Hf2SnS6 [P-31m], sheet, 1 layer by rVV10 → electron affinity χ 5.99 eV
CdCaPH [No. 186] by r2SCAN+D3(BJ)-ATM → harmonic average of the effective mass of holes over crystal directions 0.657 m_0